{"compound": "Hf2TiS5Se", "space_group": "Cm", "system": "sheet, 2 layers", "method": "HISS", "electron affinity [eV]": 5.24}
{"compound": "(110) CuKH2 surface", "space_group": "C2/m", "system": "4.2 Å thick film", "method": "HISS", "electron affinity [eV]": 1.39}
{"compound": "(010) CdCaBaAs2 surface", "space_group": "Cmc21", "system": "8.8 Å thick film", "method": "PBEsol", "electron affinity [eV]": 1.97}
{"compound": "TeSe2", "space_group": "R-3m", "system": "two-dimensional (2D) nanosheet, 3-layer stack", "method": "HSE06+D3", "electron affinity [eV]": 5.13}
{"compound": "(11-20) Zn3CdSe3Te surface", "space_group": "P3m1", "system": "10.3 Å thick film", "method": "HISS", "electron affinity [eV]": 3.52}
{"compound": "LiAs (lithium monoarsenide)", "space_group": "P21/c", "system": "(001)-oriented surface, 9.4 Å thick film", "method": "LDA", "electron affinity [eV]": 3.31}
{"compound": "(001) PbBa2F6 surface", "space_group": "Immm", "system": "12.8 Å thick film", "method": "HSE06", "electron affinity [eV]": 0.47}
{"compound": "Ba2CN2I2", "space_group": "C2/m", "system": "(010) surface, 4.7 Å film", "method": "vdW-DF2", "electron affinity [eV]": 2.81}